Simulation summary

With r2SCAN, we obtain for MgCdHg2Te4 (space group Pmm2, no. 25) a formation energy from the elements of -0.49 eV/atom.

Calculations on ordered Ta0.5Nb0.5Co2 (space group P-6m2, no. 187) (FM) with revPBE (remark: doubtful) yield a net spin moment of 0.22 Bohr magnetons per atom.

With GFN1-xTB (tight binding), we obtain for silicon carbide (space group R-3m, no. 166) a lowest zone-centre optic mode frequency (negative when imaginary) of 202.4 cm^-1.

Calculations on ordered W0.5Mo0.5O3 (space group P4cc, no. 103) (+0.5% isotropic strain within the (001) plane) with SevenNet-0 (machine-learned potential) yield an average volume per atom of 14.5 Å³ per atom.

With r2SCAN, we obtain for BiSbTe3 (space group Immm, no. 71) (remark: doubtful: it includes the strain energy of another functional's geometry) a formation energy from the elements of -0.01 eV/atom.

With GLLB-SC, we obtain for In2GaAlN4 (space group P3m1, no. 156) (-0.8% isotropic strain within the (0001) plane) a calculated direct gap E_g,dir of 1.270 eV.

With PBE, we obtain for L21 LuCu2In a calculated energy band gap of 0.00 eV.

With LDA, we obtain for ordered Sn0.125Ge0.125Si0.75 (space group R3m, no. 160) (+1.2% isotropic strain within the (0001) plane) a calculated direct gap E_g,dir of 0.281 eV.